DFT results

We ran HSE06 on Al on Mg's site next to F on O's site in MgO [Fm-3m] and found that its binding energy (EF at the VBM, isolated defects minus complex) is -0.58 eV, its binding energy (EF at midgap, isolated defects minus complex) is -0.58 eV, its binding energy (EF at the CBM, isolated defects minus complex) is 0.67 eV and its binding energy (neutral pair from neutral constituents, isolated defects minus complex) is 0.67 eV.

When a F self-interstitial (F_i) in Mg2(SeO3)F2 [Pnma, orthorhombic] is calculated with r2SCAN with HSE06 band edges, the emission FWHM at 300 K for electron capture in charge state 0 is 0.93 eV.

When a Ge antisite on the Al site (Ge_Al) in ZnAl2GeN4 [I-42m, tetragonal] is calculated with r2SCAN with HSE06 band edges, the (1+/0) CTL above the VBM is 4.18 eV and the (1+/0) CTL below the CBM is 0.05 eV.

When an Al monovacancy (V_Al) in YAG (Y3Al5O12) [Ia-3d, cubic] (site 24d at 0.38 0 0.25, in the growth that favours it most) is calculated with r2SCAN with HSE06 band edges, the E_form at the VBM (q = +3) is 1.02 eV, the E_form at the VBM (q = +2) is 1.99 eV, the E_form at the VBM (q = +1) is 3.41 eV, the E_form at the VBM (q = -2) is 9.58 eV and the E_form at the VBM (q = -3) is 12.59 eV.

We ran r2SCAN on a chalcopyrite CuBSe2(1 0 1) slab (top layer Cu, then Se, from the bulk band edges) and found that its electron affinity is 3.0 eV.

When a BaCu3InS4(1 1 1) slab [Ama2, orthorhombic] (top layer Cu, then S and, on the other side, top layer Cu, then 2 S) is calculated with r2SCAN, the surface energy γ̄ (mean of top and bottom surfaces) is 0.52 J/m^2 and the mean tensile surface stress averaged over in-plane directions is 0.8 N/m.

We ran HSE06 on a defect pair of substitutional Ga on the Hf site and substitutional Mg on the Hf site (Ga_Hf–Mg_Hf) in HfZrO4 [Pc, monoclinic] (an ordered alloy) (remark: the host may rearrange around Ga_Hf–Mg_Hf(+2); the host may rearrange around Ga_Hf(+1); the host may rearrange around Mg_Hf(+1); a lower state of Mg_Hf(+1) may be missing) and found that its binding energy (Ga_Hf^{1+} + Mg_Hf^{1+} -> (Ga_Hf-Mg_Hf)^{2+}, isolated defects minus complex) is 0.91 eV.

We ran r2SCAN with HSE06 band edges on La vacancy in LaGaOS2 [Pbcm] (remark: further charges may be stable) and found that its (3+/1+) CTL above the VBM is 0.52 eV, its (3+/1+) CTL below the CBM is 2.52 eV, its (1+/1−) CTL above the VBM is 0.77 eV, its (1+/1−) CTL below the CBM is 2.27 eV, its (1−/3−) CTL above the VBM is 1.10 eV and its (1−/3−) CTL below the CBM is 1.93 eV.

We ran r2SCAN on a random solid solution of TixZn1−xNiSb (x = 0.75) [F-43m, cubic] and found that its mean first-shell distance R for Ti–Ni pairs is 2.55 Å and its mean first-shell distance R for Zn–Ni pairs is 2.58 Å.

We ran r2SCAN with HSE06 band edges on As vacancy in SrZn2As2 [P-3m1] (in the growth that favours it most) (remark: further charges may be stable) and found that its E_form at the VBM (q = +3) is 1.98 eV, its E_form at the VBM (q = +2) is 1.73 eV, its E_form at the VBM (q = +1) is 1.46 eV, its E_form at the VBM (q = 0) is 2.37 eV, its E_form at the VBM (q = -1) is 3.12 eV and its E_form at the VBM (q = -2) is 3.96 eV.

When substitutional La on the Hg site (La_Hg) in AgHg2AlS4 [I-42m, tetragonal] (in the growth that favours it most) is calculated with r2SCAN with HSE06 band edges, the formation energy ΔEf with the Fermi level at the center of the bandgap is 0.76 eV.

When a BeZnSi2As4(1 0 1) slab [I-4, tetragonal] (top layer half a layer of As, then Zn, from the bulk band edges) is calculated with HSE06, the IP is 4.9 eV.

We ran r2SCAN with HSE06 band edges on interstitial Au in ZnAu2F8 [P21/c] (in the growth that favours it most) and found that its formation energy ΔEf with the Fermi level at the center of the bandgap is 1.75 eV.

When a MnFeTe2(0 0 1) slab [P-4m2, tetragonal] (top layer Te, then MnFe) is calculated with r2SCAN+rVV10, the on-site magnetic moment μ of the outermost Mn atoms is 3.99 Bohr magnetons and the on-site magnetic moment μ of the outermost Fe atoms is 3.22 Bohr magnetons.

We ran r2SCAN on the (110) surface of B2 YRh [Pm-3m] (ending in YRh over YRh) and found that its work function φ is 3.6 eV.

We ran r2SCAN on the (010) surface of Ba8RhPtAu2 [P2/m] (ending in Ba2Au over Ba2Rh) and found that its work function φ is 2.4 eV.

When a CdZnSe2(0 1 0) slab [Pmn21, orthorhombic] (top layer Zn, then Se, from the bulk band edges) is calculated with HSE06, the IP is 6.2 eV.

When the (001) surface of Ba2ReO5 [Pnma] (ending in Ba over O) is calculated with r2SCAN (remark: The ionisation energy lies outside the usual range, so it may be wrong), the vertical relaxation of surface barium (negative towards the centre of the slab) is -0.19 Å.

We ran HSE06 on a Ba antisite on the Y site (Ba_Y) in BaY2O4 [Pnma, orthorhombic] (site 4c at 0.07 0.25 0.39) (remark: further charges may be stable) and found that its (2+/1+) CTL above the VBM is 0.43 eV, its (2+/1+) CTL below the CBM is 4.42 eV, its (1+/0) CTL above the VBM is 0.43 eV, its (1+/0) CTL below the CBM is 4.41 eV, its (0/1−) CTL above the VBM is 0.78 eV and its (0/1−) CTL below the CBM is 4.07 eV.

We ran r2SCAN on a random solid solution of TixSn1−xS2 (x = 0.5) [Fd-3m, cubic] and found that its ΔE_mix is 45.3 meV atom⁻¹, its solid-solution interaction parameter W is 0.543 eV per shared site, its density is 3.72 g/cm³ and its (V − V_Vegard)/V_Vegard is 1.4 %.

When a Pt2Ge3(4 1 0) slab [Pnma, orthorhombic] (top layer Ge, then Pt) is calculated with r2SCAN, the work function φ is 4.8 eV.

When a neutral Ba monovacancy (V_Ba) in hollandite-type BaRu6O12 (site 2c at 0.25 0.25 0.71, Ba-rich) is calculated with r2SCAN, the defect formation energy (no ionic relaxation) is 7.12 eV and the total magnetic moment change ΔM is 0.0 Bohr magnetons.

We ran r2SCAN with HSE06 band edges on interstitial Dy in DyNbO4 [I41/a] (in the growth that favours it most) and found that its formation energy ΔEf with the Fermi level at the center of the bandgap is 2.57 eV.

We ran r2SCAN on a FeNi3(2 0 -1) slab [C2/m, monoclinic] (top layer half a layer of Fe, then Ni) and found that its surface energy per unit area is 2.5 J/m^2.

We ran r2SCAN+rVV10 on a neutral Nb monovacancy (V_Nb) in Nb2Se9 [P-1, triclinic] (site 2i at 0.08 0.14 0.1, Nb-rich) and found that its E_form is 4.8 eV.

When Te on Bi's site in Sr3BiN [Pm-3m] (in the growth that favours it most) is calculated with r2SCAN+rVV10 with HSE06 band edges, the E_form at the VBM (q = +1) is -0.69 eV and the E_form at the VBM (q = 0) is 0.22 eV.

We ran HSE06 on a defect pair of substitutional B on the Al site and a N self-interstitial (B_Al–N_i) in AlN (remark: the host may rearrange around B_Al–N_i(-3); B_Al–N_i(-3) may not be converged) and found that its (1−/3−) CTL above the VBM is 5.11 eV and its (1−/3−) CTL below the CBM is 0.49 eV.

When substitutional N on the Si site (N_Si) in beta-FeSi2 (site 16g at 0.13 0.23 0.45) is calculated with r2SCAN with HSE06 band edges, the (1+/0) CTL above the VBM is 0.37 eV, the (1+/0) CTL below the CBM is 1.23 eV, the (0/1−) CTL above the VBM is 0.68 eV and the (0/1−) CTL below the CBM is 0.92 eV.

We ran r2SCAN with HSE06 band edges on F on O's site in Mg3Nb2O8 [Cmce] (site 16g at 0.24 0.12 0.49) (remark: further charges may be stable) and found that its number of unpaired electrons in the +1 charge state is 0.00, its number of unpaired electrons in the 0 charge state is 1 and its number of unpaired electrons in the -1 charge state is 0.00.

We ran r2SCAN+rVV10 with HSE06 band edges on a K monovacancy (V_K) in cubic K3Sb (site 8c at 0.25 0.25 0.25) (remark: further charges may be stable) and found that its number of unpaired electrons in the 0 charge state is 1 and its number of unpaired electrons in the -1 charge state is 0.00.

When a dilute Bi solute in SrIn4 [I4/mmm] is calculated with r2SCAN (remark: it replaces In; with a chemical potential of -0.09 eV for the replaced atom), the dissolution energy from the elemental solute is 0.50 eV.

We ran r2SCAN on the (010) surface of DyPdGa2 [Cmcm] (ending in Dy over 2 Ga) and found that its work function φ is 3.5 eV.